Computed values

We ran B3LYP-D4/C-PCM with 12 explicit outer waters on [Ce(C₄H₄O₅)(H₂O)₆]⁺(aq) (tricapped trigonal prismatic, doublet, ligand bound by 1 alcohol OH and 2 carboxyl O, protonated at coordinated alcohol O; ligand, in any protonation state: L-malate) and found that its Ce–O(ligand carboxyl) bond distance (mean) is 2.533 Å, its mean bond length from Ce to the ligand's alcohol OH is 2.580 Å, its average Ce–OH₂ bond length is 2.638 Å, its number of H-bonds donated to outer-shell waters is 12 and its number of H-bonds accepted by the solute from the outer waters is 8.